DFT results

| compound | symmetry | method | energy of mixing ΔE_mix (reference states: WO3 and MoO3, both in space group Pm-3m) [meV/atom] |
|---|---|---|---|
| MoWO6 | P4/mmm, tetragonal | r2SCAN | 1.484 |